Calculated properties

Cd₂HgTe₃ (C2), vanadium at the Cd position, 25% V substitution by AM05+U (remark: doubtful: the moment doesn't fit the electron count, so bands are partly filled on this k-mesh) -> calculated gap between the highest occupied and lowest unoccupied levels 0.000 eV